Within r2SCAN meta-GGA, a Si-site vacancy adjacent to a H interstitial defect in α-quartz silica (charge -3, C1 symmetry, local vibrational mode: the 3rd highest of 3, a bend or wag of H across its bond to O, in a phonon gap) (remark: its lab check passed, but had no case like this; may depend on the cell's size and k-points) is found to have a harmonic wavenumber of 1028 cm-1. Within HISS, V_O + 1H defect complex in low-density a-InGaZnO4, ρ = 4.75 g cm⁻³ (Fermi level at the CB minimum, reservoirs ½O2 and ½H2) (remark: a learned potential made the glass; not checked against measurements) is found to have a standard deviation over sites of the formation energy (charge +1) of 0.44 eV.